We ran PET-OMat-S (machine-learned potential) on trigonal Nb2CN (P-3m1) (P-3m1 site ordering, fraction of unlike pairs = 25%) and found that its E − E(P-3m1 order, 8% unlike pairs) is -16.82 meV/atom.